monolayer boron phosphide on a polar monolayer of α-In2Se3-type Ga2Se3, 2×2 on √3×√3 cells, rotated by 30°, the polar layer strained to fit / r2SCAN+rVV10 (remark: not checked against measurements) / biaxial strain of the α-In2Se3-type Ga2Se3 layer -2.19 % / size of the electrostatic potential jump across an isolated α-In2Se3-type Ga2Se3 layer strained to this lattice 1.340 V / biaxial strain of the boron phosphide layer 0.00 %